Computed values

Task: estimate the DFT-r2SCAN result for Ba4As2Se (Pbam, #55).
Answer: ΔEf -1.5 eV per atom

Q: What does r2SCAN+rVV10 give for KLiSn2 (P-1, #2)?
A: The ΔEf is -0.3 eV per atom.

Q: What does HSE06+D3 give for Zn5SeS4 (R3m, #160)?
A: The ΔEf is -0.9 eV per atom.

Q: What does DFT-HSE06 give for CsGaS2-mC16?
A: The ΔEf is -1.2 eV per atom.

Q: What does SCAN give for Cu9O2 (C2/m, #12)?
A: The ΔEf is -0.2 eV per atom.

Task: estimate the DFT-r2SCAN result for NaTl3Cr2V2Cl12 (P1, #1).
Answer: ΔEf -1.5 eV per atom

Q: What does r2SCAN+U+rVV10 give for VO[BO2F(OH)] (P-1)?
A: The ΔEf is -2.2 eV per atom.

Q: What does r2SCAN+rVV10 give for magnesium orthogermanate (Pnma, #62)?
A: The ΔEf is -2.6 eV per atom.

Q: What does r2SCAN+rVV10 give for Ba3Ge4Se (Pnma, #62)?
A: The ΔEf is -1.1 eV per atom.

Task: estimate the DFT-r2SCAN result for Be4ThN4 (I422).
Answer: ΔEf -1.1 eV per atom

Task: estimate the r2SCAN+U+rVV10 result for CuMgO2 (Cmme).
Answer: ΔEf -1.9 eV per atom

Task: estimate the DFT-r2SCAN result for LaPt3Be2 (P6/mmm, #191).
Answer: ΔEf -1.0 eV per atom

Q: What does r2SCAN+rVV10 give for Ba2PdGeSi2 (P21)?
A: The ΔEf is -0.6 eV per atom.

Q: What does r2SCAN+rVV10 give for CrSi2N4 (P63/mmc, #194)?
A: The ΔEf is -1.0 eV per atom.

Q: What does r2SCAN+D4 give for metaarsenic acid (P-1, #2)?
A: The ΔEf is -1.2 eV per atom.

Q: What does DFT-r2SCAN give for Ba3SnSi2O8 (C2, #5)?
A: The ΔEf is -2.9 eV per atom.

Q: What does r2SCAN+rVV10 give for K2TeSe2 (Cmc21, #36)?
A: The ΔEf is -1.0 eV per atom.

Q: What does r2SCAN+rVV10 give for gallium(III) telluride (I-4, #82)?
A: The ΔEf is -0.3 eV per atom.
As measured, Ga2Te3 (F-43m) has a formation enthalpy of -199 kJ/mol (298 K, calorimetry).

Task: estimate the DFT-r2SCAN result for CsBaCaH3S (P4/nmm, #129).
Answer: ΔEf -1.0 eV per atom

Task: estimate the r2SCAN+U+rVV10 result for CsCu5O3 (R-3m, #166).
Answer: ΔEf -0.7 eV per atom

Task: estimate the r2SCAN+rVV10 result for KMg2InO4 (P2/m, #10).
Answer: ΔEf -2.4 eV per atom

Q: What does DFT-HSE06 give for BiAuO2 (C2/c, #15)?
A: The ΔEf is -0.6 eV per atom.

Q: What does DFT-r2SCAN give for NdAuIn (P-62m, #189)?
A: The ΔEf is -0.9 eV per atom.

Q: What does DFT-r2SCAN give for LiZn6Mo16TcO56 (P1, #1)?
A: The ΔEf is -2.0 eV per atom.